DFT results

compound & symmetry & functional & result \\
\hline
Sr₃Ga₂SnGe & Imm2 & PET-OMat-S (machine-learned potential) & G_VRH 24.05 GPa; Hill Young's modulus EH 59.00 GPa; Poisson's ratio νH in the Hill approximation 0.227; vL (polycrystal) 3.798 km/s; polycrystalline transverse sound velocity 2.258 km/s; Debye temperature from elastic wave velocities 239.9 K \\
IrGe & P2₁3 & MACE-MPA-0 (machine-learned potential) & G_VRH 48.46 GPa; Hill Young's modulus EH 135.2 GPa; C11 283.4 GPa; C12 179.0 GPa; C44 46.10 GPa; Poisson's ratio νH in the Hill approximation 0.395 \\
Sr₃SiH₂ & Cmcm & DFT-PBEsol & G_VRH 19.72 GPa; Hill Young's modulus EH 48.72 GPa; Poisson's ratio νH in the Hill approximation 0.235; vL (polycrystal) 4.142 km/s; polycrystalline transverse sound velocity 2.437 km/s \\
BaZn₂Si & Cmcm & PET-OMat-S (machine-learned potential) & G_VRH 18.28 GPa; Hill Young's modulus EH 47.46 GPa; energy per atom referenced to the R3m structure -15.06 meV atom⁻¹; Poisson's ratio νH in the Hill approximation 0.298; vL (polycrystal) 3.488 km/s; polycrystalline transverse sound velocity 1.872 km/s \\
NiCu₆ & C2/m & EAM (force field) & G_VRH 54.78 GPa; Hill Young's modulus EH 144.8 GPa; Poisson's ratio νH in the Hill approximation 0.322; vL (polycrystal) 4.832 km/s; polycrystalline transverse sound velocity 2.478 km/s; Debye temperature from elastic wave velocities 364.0 K \\
C6H9BrN2Se2 & C2/c & MACE-MPA-0+D3(BJ) (machine-learned potential) & G_VRH 3.25 GPa; Hill Young's modulus EH 8.18 GPa; Poisson's ratio νH in the Hill approximation 0.257 \\
ZrCrN₂ & P-6 & PET-OMat-S (machine-learned potential) & G_VRH 96.64 GPa; Hill Young's modulus EH 249.7 GPa; C11 335.4 GPa; C12 165.0 GPa; C13 101.6 GPa; C33 391.3 GPa \\
In₃GaAl₃P₇ & R3m & PET-OMAD-S+D3(BJ) (machine-learned potential) & G_VRH 35.42 GPa; Hill Young's modulus EH 92.32 GPa; C11 132.3 GPa; C12 54.07 GPa; C13 46.05 GPa; C33 147.4 GPa \\